Simulation summary

Compound; Space group; Case; Functional; Remark; Ionization energy [eV]
lithium zinc thiophosphate; I-4, no. 82; (100) surface; r2SCAN+rVV10; -; 6.5
KGe2N3; Cmc21; (110) surface; r2SCAN+rVV10; -; 3.9
potassium perchlorate; Pnma, no. 62; (210) surface; DFT (r2SCAN); -; 7.8
sodium thallium selenide NaTl3Se4; P4/mcc, no. 124; (110) surface; DFT (r2SCAN); -; 4.8
strontium lanthanum oxide Sr2La2O5; Cmce, no. 64; (110) surface; r2SCAN+rVV10; -; 4.4
Cu2HgSiTe2Se2; C2, no. 5; (100) surface; DFT (r2SCAN); -; 4.8
AgSbTeO6; P-31c, no. 163; (0001) surface; DFT (r2SCAN); -; 6.0
gallium aluminum oxide GaAlO3; Pna21, no. 33; (010) surface; DFT (r2SCAN); -; 7.4
strontium manganese fluoride SrMn2F6; P-31m, no. 162; (10-11) surface; r2SCAN+U; -; 5.7
Ca2Ga2Se2S3; P-3m1; (0001) surface; DFT (r2SCAN); -; 5.9
lanthanum iridium oxide La6IrO12; R-3, no. 148; (0001) surface; DFT (r2SCAN); -; 5.0
silver cadmium indium sulfide AgCd2InS4; Pmn21, no. 31; (110) surface; DFT (r2SCAN); -; 6.0
zinc indium gallium oxide Zn4InGaO7; P63/mmc, no. 194; (10-10) surface; DFT (r2SCAN); -; 5.6
wurtzite-stannite Cu2CdSiS4; -; (010) surface; DFT (r2SCAN); -; 5.3
scandium oxysulfide; P63/mmc, no. 194; (10-10) surface; DFT (r2SCAN); -; 6.0
dithallium tritelluride; C2/c, no. 15; (10-1) surface; DFT (r2SCAN); -; 4.8
AlSiSe3; P-31m, no. 162; (0001) surface; r2SCAN+rVV10; -; 6.2
BiMg2O2(AsO4); Cmcm; (130) surface; DFT (r2SCAN); -; 5.9
sodium lutetium titanium oxide NaLuTi2O6; Pmn21, no. 31; (010) surface; DFT (r2SCAN); -; 6.9
rubidium tin oxide Rb2SnO2; P-1, no. 2; (011) surface; r2SCAN+rVV10; -; 3.1
aluminum vanadium oxide AlVO3; R-3, no. 148; (-111) surface; r2SCAN+U+rVV10; -; 4.8
DyTaO4; C2/c; (010) surface; DFT (r2SCAN); 4f levels left out; 7.9
scandium molybdenum nitride Sc3MoN4; C2/m, no. 12; (31-1) surface; DFT (r2SCAN); -; 2.8
dolomite-type SrSn(BO3)2; R-3, no. 148; (10-14) surface; DFT (r2SCAN); -; 6.4
magnesium cadmium zinc selenide MgCdZn2Se4; I-42m, no. 121; (102) surface; r2SCAN+rVV10; -; 6.1
ordered Cd0.5Zn0.5S; I-42d, no. 122; (102) surface; DFT (r2SCAN); -; 6.3
copper scandium telluride CuScTe2; C2/m, no. 12; (100) surface; r2SCAN+rVV10; -; 5.0
potassium tin selenide K2SnSe3; P-1, no. 2; (101) surface; r2SCAN+rVV10; -; 5.1
sodium scandium titanium oxide NaScTiO4; Pmc21, no. 26; (010) surface; DFT (r2SCAN); -; 6.5
calcium tetraborate; Pmn21, no. 31; (010) surface; DFT (r2SCAN); -; 6.5
rubidium nickel oxide Rb2NiO2; I4/mmm, no. 139; (110) surface; r2SCAN+U; -; 4.4
α-Na2PtO3; -; (001) surface; DFT (r2SCAN); -; 1.3